Computed values

With B3LYP-D4/C-PCM, we obtain for HO2⁻-mediated Si–H bond oxidation of the Si model cluster Si(SiH3)3–H in water (etchant conc. 1 M, single-step oxidation, 6 added explicit H₂O) (remark: this method missed its lab check) an increase in Gibbs energy at 25 °C across the pair of points setting the barrier in ωB97M-V of 98.2 kJ mol⁻¹. Calculations on Be on In's site in bixbyite In2O3 in Ia-3 (charge 0, spin 1/2, on the In site with 6 O at a mean 2.19 Å, about C1 symmetry) with HSE06 (remark: a lower, rearranged state exists) yield a spin population summed over all Be atoms of 0.00 electrons, a spin population summed over all In atoms of -0.02 electrons and a spin population summed over all O atoms of 1.03 electrons. Calculations on a Mg dopant on an Al site (MgAl) in luzonite Ga3AlAs4 in #215 (alloy with ordered site occupancies, growth conditions best suited to forming the defect, μ_Mg − μ_Mg(elemental) = -1.28 eV, μ_Al − μ_Al(elemental) = -1.19 eV) with r2SCAN with HSE06 band edges + a hydrogenic model with r2SCAN's band mass (remark: not checked against measurements) yield a defect formation energy ΔHD,q (q = 0, EF = EV) of 1.18 eV. Calculations on a bilayer of α-In2Se3-type Ga2Te3 (fourfold side up) on α-In2Se3-type Ga2Te3 (fourfold side down) in AbBcA CaBbC stacking (sites lettered from the bottom, anions in capitals) with rev-vdW-DF2 (remark: not checked against measurements; rough, as the gap is nearly or fully closed; a layer's own planes slip at some shifts, so it may keep its form only by symmetry; sensitive to the choice of valence shells) yield a vertical distance between the nearest atomic planes of adjacent layers of 3.159 Å. Calculations on the reaction Si-O + H2S → Si-SH + H-O of one molecule with one Si-O bond in organosilicate glass (SiCOH) with one methyl group to three Si (modelled as Si30C10O55H30) (lowest found in a search over such bonds) with PBE0-D3(BJ) on r2SCAN+rVV10 geometries (remark: barely checked against measurements; the glass is a bond-switching model; probably about 0.2 eV too low, to judge by coupled cluster on molecules) yield a reaction barrier measured from the free molecule and the empty glass of 1.12 eV. Calculations on the reaction O-H* + InCp → O-In* + CpH (first ligand exchange) on amorphous InGaZnO4 with 6.9 OH per nm² (1.16 nm² cell) with transition-state theory on rev-vdW-DF2//r2SCAN+rVV10 (remark: r2SCAN+rVV10 missed its lab check on barriers; a higher saddle may lie on the way; one patch of a glass that a learned potential made) yield a log10 of the first-order rate constant in s⁻¹ for barrier crossing from the adsorbed state at 400 °C of 9.9. With r2SCAN+rVV10, we obtain for a surface Ta atom (bonded to H and 3 N, and to C and Si of the adsorbate; 0.1 Å above the adsorbate-free surface's top heavy atom) beside reacted SiMe2(NMe2)2 (split into C4H12NSi (on Ta) and C2H6N (on Ta)) on bare θ-TaN(0001), ending in Ta (surface coverage 1.12 nm⁻²) (remark: the surface is metastable, as it has a lower form; other products may be lower) a d_Ta-H of 2.14 Å, a shortest Ta–N bond length of 2.25 Å, a longest Ta–N bond length of 2.30 Å, a Ta–C bond length to the adsorbate of 2.62 Å and a Ta–Si bond length to the adsorbate of 2.72 Å. Calculations on an unsupported 4.03-nm-thick nanosheet with (110) faces, made of OsAl in #221 (thickness of 19 atomic planes) with r²SCAN (remark: this method missed its lab check on elements' work functions) yield a work function of 4.88 eV. Calculations on the reaction NH2(surface) + HF(g) → F(surface) + NH3(g) on NH2/H-terminated GaN(10-10) (NH2 on every top Ga, H on every top N) with 1.0 NH2 nm⁻² exchanged for F (cell area 0.99 nm²) with RPBE//r2SCAN+rVV10 (remark: not checked against measurements) yield an average reaction energy from zero to this coverage of -1.09 eV. With PBEsol on HSE06 geometries, we obtain for a complex of an In dopant on a Zn site and an Ag dopant on a Zn site (InZn–AgZn) in B4 zinc oxide (charge +1, spin 1/2, about C1 symmetry, nucleus: Zn with 4 O at 1.95 to 1.99 Å, 3.05 Å from the atom with the most spin) (remark: the sign means little, as η is near 1) a quadrupole coupling constant of ⁶⁷Zn of -6.65 MHz. Calculations on an O atom (bonded to H and C, and to Si of the surface) of intact adsorbed EtOH on clean Si(111) 2×2, adatom/rest-atom reconstructed (surface coverage 0.65 nm⁻²) with r2SCAN ΔSCF on r2SCAN+rVV10 geometries (remark: not checked against measurements; the real surface's full reconstruction is left out) yield an O 1s core-level binding-energy shift from O bonded to H and C in ethanol vapor of 0.81 eV, an initial-state part of the O 1s shift (relative to O bonded to H and C in gaseous EtOH) of 3.70 eV and a final-state (screening) part of the O 1s shift (relative to O bonded to H and C in gaseous EtOH) of -2.89 eV. Calculations on polar orthorhombic (Pca21) Hf0.5Zr0.5O2 with Ti on 12.5% of the cation sites (clamped to the polar phase's (111) plane at -2% biaxial strain, in its own lowest orientation, one quasi-random Hf14Zr14Ti4O64 cell) with r2SCAN+rVV10 yield an ECN of O of 3.4 and a mean bond length at O sites of 2.103 Å. Calculations on a complex of a missing Ga atom and a Mg dopant on a Ga site (VGa–MgGa) in zinc-blende gallium phosphide (most stable geometry for each charge state) with DD-r2SCAN (remark: the pair may not be bound; not checked against measurements) yield a (−3/−4) CTL above the VBM of 1.76 eV, a d(ET − EV)/dp, -3/-4 level of 18 meV/GPa and a pressure dependence of the (-3/-4) level depth below EC, d(EC − ET)/dP of -36 meV/GPa. Calculations on Cr on Ti's site in tetragonal SrTiO3 in I4/mcm (net spin 0 μB at charge +2 and 1 μB at charge +1) with r²SCAN (remark: the same atoms are lower as another defect; depends on the cell's size; may include a distortion of the host itself; such values missed their lab check) yield a spectral width of the emission at T = 0 K (e⁻ capture, initial q = +2) of 0.50 eV. Calculations on a Rh dopant on a B site (RhB) in zinc-blende boron phosphide with DD-RSH-CAM (remark: not converged with the cell's size) yield a ZPL position for electron capture by a center of charge +1 of 1.10 eV. With LC-ωPBE-D3(BJ)/SMD//B3LYP-D4, we obtain for the reaction of the F⁻ anion with Si(OSiH3)F2–OSiH3 (model compound for SiO2) that cleaves the Si–O linkage in water (associative attack at 1 molar etchant, with 2 more water molecules included explicitly) (remark: this method missed its lab check; the change with temperature is unreliable) a common logarithm of the transition-state theory (TST) rate per bond per second in 1 molar etchant at 80 °C of 3.6. Calculations on a complex of a Hf dopant on a Si site and a B dopant on a Si site (HfSi–BSi) in alpha-quartz silica (charge 0, spin 1/2, about C1 symmetry, nucleus: Hf with 4 O at 1.90 to 2.03 Å, part of the defect, 2.03 Å from the atom with the most spin) with r2SCAN on HSE06 geometries (remark: the isotropic part lacks core polarization) yield an A_iso(¹⁷⁷Hf) of -3.29 MHz and a ¹⁷⁷Hf anisotropic hyperfine parameter b (A∥ = a + 2b) of 4.85 MHz. With r²SCAN, we obtain for P substituting for Ru at the Σ5 (210)[001] symmetric tilt grain boundary in CsCl-type RuAl (0.84 solute atoms per nm²) (remark: not checked against measurements) a lowest segregation energy relative to the same kind of site in bulk RuAl (negative if bound) of -2.58 eV. With optB88-vdW//rev-vdW-DF2, we obtain for the reaction TiCl4* + Al* → TiCl3* + AlCl* on Al-terminated γ-TiAl(110) precovered with 17.5 Al per nm² (A = 1.37 nm²) (remark: the same calculation in rev-vdW-DF2 missed its lab check on clean surfaces' barriers; the barrier may be too low, as DFT didn't follow the whole path; DFT didn't follow the whole path) a ΔE‡ from the separately adsorbed reactants of 0.32 eV. Calculations on a Si dopant on a Hf site (SiHf) in polar orthorhombic hafnium oxide in #29 (M_tot = 0 μ_B at q = 0, M_tot = 1 μ_B at q = -1, metastable state at q = 0) with HSE06 yield a ΔQ (0/-1) of 5.13 amu^½ Å and a largest shift in atomic position between the relaxed 0 and -1 charge states of 0.46 Å. Calculations on SiGe (F-43m) with Cd on 6.25% of the Ge sites (1.5×10²¹ cm⁻³) (ordered alloy, periodic array of neutral dopants, at the undoped r2SCAN lattice, no spin-orbit coupling) with TASK on r2SCAN geometries (remark: the same calculation in HSE06 missed its lab check) yield a calculated ΔEg on doping (host-like band edges) of -0.377 eV. Calculations on an ordered monolayer of the phosphonic acid C2H7O3P (R-PO(OH)2 → RPO3H* + ½ H2, R = ethyl) on clean Ni(111) single-crystal surface (1-molecule cell, 4.81 molecules/nm²) with rev-vdW-DF2 (remark: this kind of calculation missed its lab check) yield a height of the monolayer's topmost atom above that of the uncoated surface, excluding hydrogen atoms of 5.5 Å. With r2SCAN+rVV10//rev-vdW-DF2, we obtain for the reaction Al(N(CH3)2)(iPr-amd)* → Al(N(CH3)2)* + iPr-amd* on Al-terminated NiAl(100) (iPr-amd: N,N'-diisopropylacetamidinate) (remark: this method puts whole depositions too far uphill) a ΔE_rxn (species adsorbed separately) of -0.60 eV. With HISS, we obtain for a Co dopant on a La site (CoLa) in A-lanthanum oxide (M_tot = 3 μ_B at q = -1, M_tot = 2 μ_B at q = -2, metastable state at q = -1) (remark: it has rearranged away from the named sites; such values missed their lab check) a Franck–Condon relaxation energy in charge state -1 after a vertical transition from charge state -2 of 1.26 eV, a dimensionless Huang–Rhys coupling constant S for the defect relaxing in charge state -1 from its charge -2 geometry of 48, an accepting-mode phonon energy ħΩ for charge state -1, along the -1/-2 configuration coordinate of 22 meV, a Franck–Condon relaxation energy in charge state -2 after a vertical transition from charge state -1 of 1.35 eV, a dimensionless Huang–Rhys coupling constant S for the defect relaxing in charge state -2 from its charge -1 geometry of 49 and an accepting-mode phonon energy ħΩ for charge state -2, along the -1/-2 configuration coordinate of 24 meV. Calculations on a complex of a Li dopant on an Al site and a C dopant on a N site (LiAl–CN) in wurtzite aluminum nitride (S = 1/2 center, net charge -2, symmetry ~C3v) with HSE06 yield a spin population summed over all Al atoms of 0.07 electrons, a spin population summed over all C atoms of 0.69 electrons, a spin population summed over all Li atoms of 0.08 electrons and a spin population summed over all N atoms of 0.16 electrons. Calculations on an ordered monolayer of the phosphonic acid C8H19O3P (R-PO(OH)2 → RPO3H* + H*, R = octyl, H* on a surface anion) on bare (110) surface of RuO2 (2-molecule cell, 3.4 molecules/nm²) with r2SCAN+rVV10 on rev-vdW-DF2 geometries (remark: this kind of calculation missed its lab check; r2SCAN+rVV10's magnetism here may be an artefact; such changes were mostly too negative; without spin, though the layer may be magnetic) yield a coating-induced work function change of -0.20 eV. Calculations on the reaction Si3H8* → SiH3SiHSiH3* + H* on Si-terminated CoSi2(111) precovered with 2.7 Me-amd per nm² (1.49 nm² cell, Me-amd: N,N'-dimethylacetamidinate) with r2SCAN+rVV10//rev-vdW-DF2 (remark: the same calculation in rev-vdW-DF2 missed its lab check on clean surfaces' barriers; the layer rearranges into a lower form than its reference; the layer has a lower arrangement that the search missed; the surface itself rearranges; the layer rearranges into a higher form than its reference, and a lower one may exist) yield an activation barrier for the back reaction starting from separately adsorbed products of 1.68 eV. Calculations on an H atom (neighbours Ga at 1.67 Å (which has 4 O), Ga at 1.82 Å (4 O); nearest O at 2.35 and 2.46 Å) at an O vacancy with two H 3.9 and 4.1 Å away (charge 0; as two H on metals; the missing O was bonded to 3 Ga; the metals nearest to the vacant site are Ga at 2.1 Å, Ga at 2.1 Å, Ga at 2.8 Å, Ga at 2.9 Å and Ga at 2.9 Å) in amorphous In-Ga oxide (In:Ga = 1:5) with LAK on r2SCAN geometries (remark: such values missed their lab check, which had only other elements; a learned potential made the glass; includes a lasting rearrangement of the glass) yield a quadrupolar coupling C_Q(²H) of 0.051 MHz and an asymmetry parameter η of the electric field gradient tensor of 0.69. Calculations on an O atom (bonded to 1 H at 0.97 Å, 1 Al at 1.80 Å and 1 Hf at 2.15 Å; bonded to the added H; 0.5 Å into the amorphous HfO2 from the interface) at an O vacancy with added H (charge +3; 1.2 Å into the amorphous HfO2 from the interface) in a stack of amorphous HfO2 film on amorphous Al2O3 with HSE06 ΔSCF (remark: atoms' shifts narrowly missed their lab check; one small model of the interface; includes a wider rearrangement of the stack; atoms move off their sites; the passivant doesn't stay bonded at the defect) yield an O 1s CLS vs. mean BE inside defect-free a-HfO2 of 2.26 eV. Calculations on an Au dopant on a Nb site (AuNb) in B-niobium pentoxide with DD-RSH-CAM (remark: spin-orbit coupling matters here, and is left out; less sure for a partly filled d or f shell) yield a (−3/−4) CTL above the VBM of 3.75 eV and a (−3/−4) CTL below the CBM of 1.07 eV. Calculations on one F atom on free-standing monolayer h-BN, single B vacancy with 3 rim atoms replaced by O with transition-state theory on r2SCAN+rVV10 (remark: not checked against measurements; bonds of the sheet break open; rough, by a factor of ten or more; no tunnelling) yield a log₁₀ of the rate in s⁻¹ of crossing the membrane's permeation barrier from the landing site (T = 25 °C) of -17.3, a log10 of the prefactor for crossing the barrier through the sheet in s⁻¹, from where it lands, 25 °C of 12.6, a log₁₀ of the rate in s⁻¹ of crossing the membrane's permeation barrier from the landing site (T = 400 °C) of -0.6 and a log10 of the prefactor for crossing the barrier through the sheet in s⁻¹, from where it lands, 400 °C of 12.6. Calculations on Mn migration by the vacancy mechanism in IrO2 in P42/mnm (on Ir's site, paired with a vacancy of Ir) with PBEsol on r2SCAN geometries (remark: not checked against measurements) yield an impurity–vacancy binding energy (positive if attractive) of 0.09 eV.